[LDA] cubic Ba-Pt-Ga compound BaPt4Ga (F-43m): cell volume per atom = 18.4 Å3/atom
[LDA+U+SOC] CaMgAgEu (F-43m) (remark: not the ground state): magnetization M = 1.81 μ_B/atom
[MVS] rhombohedral LaAl4AgS8 (lanthanum aluminum silver sulfide) (R3m): me* = 0.41 m_0
[r2SCAN] AgCuIn2 (I4/mmm): basal-plane resistivity scaling figure of merit (ρ0λ) = 8.455 10⁻¹⁶ Ω m², out-of-plane (c-axis) ρλ product = 8.705 10⁻¹⁶ Ω m²
[AM05] trigonal LaScCu2O4 (lanthanum scandium copper oxide) (P-3m1): cell volume per atom = 15.5 Å3/atom
[PET-MAD-S 1.6 (machine-learned potential)] triclinic Au-Zn-Cu compound Au6Zn2Cu (P-1) (remark: doubtful: the cell and its end members may not have kept one structure): E_mix (ref. Au2Cu and Au2Zn, both C2/m) = -11.34 meV per atom
[PET-MAD-S 1.6 (machine-learned potential)] tetragonal Y-Cd-Cu compound Y2CdCu (P4/mmm): GH = 35.02 GPa, modulus of elasticity (Hill average) = 88.48 GPa, stiffness matrix element C11 = 114.8 GPa, stiffness matrix element C12 = 27.81 GPa, stiffness matrix element C13 = 44.24 GPa, stiffness matrix element C33 = 98.60 GPa
[HSE06] orthorhombic Fr2Cs2CuBr3 (francium cesium copper bromide) (Cmmm): calculated band-gap energy = 2.56 eV
[PBEsol] tetragonal Hf-Zr-Cd-Ag compound HfZrCdAg (P4mm): cell volume per atom = 20.1 Å3/atom
[HSE06+D3] monoclinic SnH4 (tin hydride) (C2/c), at a pressure of 1 GPa: lowest zone-center optical phonon frequency (negative if imaginary) = 33.88 cm^-1
[r2SCAN] monoclinic Ba2Ga2O5 (barium gallium oxide) (C2/m): calculated band-gap energy = 3.54 eV
[HSE06] CuAu-ordered AlGaN2: calculated direct gap Eg,dir = 4.217 eV